compound, symmetry, system, theory, result
hexagonal Ca3SiO5, "P63mc, no. 186", temp. 600 K, r2SCAN meta-GGA, lattice thermal conductivity (a) 1.9 W/(m K); lattice thermal conductivity (b) 1.9 W/(m K); lattice thermal conductivity (c) 2.0 W/(m K)
LaGaOSe2, Pca21, at 600 K, r2SCAN meta-GGA, lattice thermal conductivity 2.0 W/(m K); isotopically pure lattice thermal conductivity 2.0 W/(m K); lattice thermal conductivity in 100 nm grains 1.6 W/(m K); lattice thermal diffusivity 1.1 mm²/s; isochoric heat capacity 1.84 MJ/(m³ K); heat capacity weighted anharmonic linewidth percent of frequency 3.7
orthorhombic CrO(OH), "Pmn21, no. 31", temp. 300 K, r²SCAN+U, lattice thermal conductivity (a) 64 W/(m K); lattice thermal conductivity (b) 40 W/(m K); lattice thermal conductivity (c) 49 W/(m K)
AgZn2AlSe4, I-42m, at 300 K, r2SCAN meta-GGA, lattice thermal conductivity (a) 3.3 W/(m K); lattice thermal conductivity (b) 3.3 W/(m K); lattice thermal conductivity (c) 2.8 W/(m K)